hcp ruthenium by BEEF-vdW → N(E) within ~0.4 eV of E_F 0.875 states/eV per atom
Cr3TeSe8 [P-3m1] by r²SCAN+rVV10 → net magnetization 0.6 Bohr magnetons per atom
Sc3Ag2Ga4 [C2/m], (001) surface plane, film thickness 21.8 Å by BEEF-vdW → theoretical E_gap 0.0 eV
VIr2Al8 [Immm], (001) surface plane, film thickness 5.5 Å by LDA → electron work function 4.5 eV
Ru3Pt2Ag [Cm], (010) surface plane, film thickness 8.1 Å by HSE06 (remark: doubtful: it includes the strain energy of another functional's geometry) → surface energy per unit area 2.2 J/m2
Ti4NbGa3 [I4/mmm] by PBEsol → N(E) within ~0.2 eV of E_F 0.469 states/eV per atom, Voigt–Reuss–Hill shear modulus 57.38 GPa, Hill Young's modulus E_H 150.9 GPa, elastic constant C11 232.2 GPa, elastic constant C12 42.87 GPa, elastic constant C13 127.0 GPa
Ca5Ag [C2/m], neutral Ag interstitial, 36-atom cell by optPBE-vdW → N(E) within ~0.4 eV of E_F 1.085 states/eV per atom
Sc6Zr2Ag [P-62m], (10-10) surface, 14.6 Å film by HSE06 → electron work function 3.6 eV